DFT results

RbK2CuF6 (space group P2_1/c) by r²SCAN -> magnetic moment 0.0 μB per atom
CaPdPb (space group Pnma, no. 62) by r²SCAN -> states at the Fermi level 0.43 per eV per atom
Ca<sub>5</sub>Ni<sub>17</sub>Ge<sub>8</sub> (space group Amm2, no. 38) by r²SCAN -> volume 15 Å³ per atom
C10H10MnN8O6 (space group P-1) by r2SCAN+rVV10 -> electrons per atom (filled shells, N 2p) 3.0, band centre from the valence band top (filled shells, N 2p) -5.40 eV, electrons per atom (filled shells, H 1s) 0.5, band centre from the valence band top (filled shells, H 1s) -7.77 eV
EuGeS3 (space group P-1) by r2SCAN+rVV10 -> elastic constant (C44) 19.6 GPa, elastic constant (C55) 16.5 GPa, elastic constant (C66) 21.6 GPa, elastic constant (C14) -1.1 GPa, elastic constant (C15) 7.9 GPa, elastic constant (C16) -6.8 GPa
TbRhZn (space group Pnma) by r²SCAN -> mean Bader charge (Tb) 1.50 e, mean Bader charge (Rh) -1.42 e, mean Bader charge (Zn) -0.08 e
FrAt<sub>2</sub> (space group C2/m, no. 12) by r2SCAN with spin–orbit coupling -> valence spin splitting 0.00 meV, valence spin splitting coefficient α 0.00 eV Å, conduction spin splitting 0.00 meV, conduction spin splitting coefficient α 0.00 eV Å
Sc2ReSi2 (space group P4/mbm) by r²SCAN -> resistivity times mean free path along worst axis 20.1 ×10⁻¹⁶ Ω m²
LiCuF3 (space group Cc) by r2SCAN+U -> nearest neighbours (Cu–F) 1.88 Å, nearest neighbours (Li–F) 1.91 Å
SrPd<sub>2</sub>Ga<sub>3</sub> (space group Cmcm, no. 63) by r²SCAN -> interband ε2 (3 eV) 10, interband ε2 (5 eV) 5.5
Pb<sub>5</sub>MnSb<sub>2</sub>O<sub>11</sub> (space group Cmcm, no. 63) by HSE -> sizes of the largest moments within atomic spheres (Mn) 4.32 μB
La<sub>2</sub>Co<sub>2</sub>PdP<sub>4</sub> (space group P-4m2, no. 115) by r²SCAN -> largest spin moment within a sphere 0.99 μB
Cs2YUSe4 (space group P2/m) by r2SCAN+rVV10 -> other spins edge below the valence band top 2.16 eV, other spins edge above the conduction band bottom 0.20 eV
CuMg<sub>2</sub>IrO<sub>6</sub> (space group P2<sub>1</sub>/c, no. 14) by r²SCAN -> bulk modulus 132 GPa
Ca<sub>2</sub>PtCu<sub>3</sub>Sn<sub>4</sub> (space group P-4m2, no. 115) by r²SCAN -> permittivity at 633 nm (ε1) -8.9, permittivity at 633 nm (ε2) 9.9
SrZrPt<sub>2</sub>Zn<sub>2</sub> (space group P-3m1, no. 164) by r²SCAN -> resistivity times mean free path along worst axis 33.2 ×10⁻¹⁶ Ω m²
Zr<sub>3</sub>CdH (space group Pm-3m, no. 221) by r²SCAN -> reflectance (450 nm) 43 %, reflectance (550 nm) 50 %, reflectance (633 nm) 65 %, reflectance (650 nm) 65 %
Ba<sub>3</sub>BN<sub>3</sub> (space group P4/mmm, no. 123) by r²SCAN -> mean Bader charge (Ba) 1.37 e, mean Bader charge (B) 2.06 e, mean Bader charge (N) -2.06 e
Zr4RhN2 (space group Cmcm) by r²SCAN -> resistivity times mean free path along worst axis 42.5 ×10⁻¹⁶ Ω m²
YRh<sub>6</sub>Si<sub>4</sub> (space group P-6m2, no. 187) by r²SCAN -> interband ε2 (3 eV) 15, interband ε2 (5 eV) 8.8
YMgO (space group Cmce, no. 64) by r²SCAN -> mean Bader basin volume (Y) 16.4 Å³, mean Bader basin volume (Mg) 31.2 Å³, mean Bader basin volume (O) 15.5 Å³
Ca<sub>2</sub>AuZnN (space group P2<sub>1</sub>/m, no. 11) by r²SCAN -> elastic constant (C11) 93.4 GPa, elastic constant (C12) 51.9 GPa, elastic constant (C13) 47.0 GPa, elastic constant (C22) 95.9 GPa, elastic constant (C23) 43.1 GPa, elastic constant (C33) 88.3 GPa
C22H26CuF6N6O2Si (space group P-1) by r2SCAN+rVV10 -> formation energy -0.5 eV per atom
Ga2SnO4 (space group Ama2) by r²SCAN -> mean Bader basin volume (Ga) 9.1 Å³, mean Bader basin volume (Sn) 24.0 Å³, mean Bader basin volume (O) 15.6 Å³